Computed values

| Compound | Symmetry | Theory | Mixing enthalpy with respect to Cm Cd5ZnSe3Te3 and Cm Hg5ZnSe3Te3 [meV per atom] |
|---|---|---|---|
| CdHg4ZnSe3Te3 | Cm | r²SCAN | -3.374 |